Computed values

| Crystal | Space group | Functional | Formation energy [eV per atom] | measured |
|---|---|---|---|---|
| Ra2La2Cu2Ti2O11 | P4/mmm | r2SCAN+U | -2.9 | - |
| Mn4RhPd3 | Pmmm | r²SCAN | -0.5 | - |
| intermetallic La2TiAu3Al4 | P-4m2 | r²SCAN | -0.7 | - |
| scandium zinc arsenide Sc2ZnAs | Amm2 | r²SCAN | -0.9 | - |
| C10H10Cl2CoN2O2 | C2/c | r2SCAN+rVV10 | -0.3 | - |
| potassium rhodium oxide K4RhO5 | I4 | r²SCAN | -1.3 | - |
| Eu2ZnO2BrCl | I4mm | r²SCAN | -2.4 | - |
| RbTl2IF2 | P21/m | r2SCAN+rVV10 | -1.8 | - |
| Na5Au3 | I4/mcm | r²SCAN | -0.3 | - |
| C16H14ClNO | P21 | r2SCAN+rVV10 | 0.0 | - |
| barium lanthanum manganese selenide BaLa2MnSe5 | I4/mcm | r2SCAN+rVV10 | -2.1 | - |
| Ca2ScPd3 | P4/mmm | r²SCAN | -0.8 | - |
| plutonium chloride PuCl3 | P63/m | r2SCAN+U | -2.5 | formation enthalpy = -949.4 kJ/mol (298 K) |
| Cs7SbH2Br2 | Imm2 | r2SCAN+rVV10 | -0.9 | - |
| Sn2OBrF | Cmme | r²SCAN | -1.5 | - |
| Sr4CaYCu4Ga2O14 | C2 | r²SCAN | -2.3 | - |
| FrSnSbTe3 | P21/m | r2SCAN+rVV10 | -0.5 | - |
| MgScO(BO3) | Pmc21 | r²SCAN | -3.2 | - |
| CeLuCu2O2S2 | P4mm | r²SCAN | -2.2 | - |
| intermetallic La2PtCu5 | Cmcm | r²SCAN | -0.4 | - |
| thallium promethium selenide Tl3PmSe3 | P21/m | r2SCAN+rVV10 | -1.1 | - |
| barium gold silicide BaAuSi3 | I4mm | r²SCAN | -0.4 | - |
| LiBeAsO4 | I-4 | r²SCAN | -2.1 | - |
| CoCrF5 | Immm | r2SCAN+U | -2.7 | - |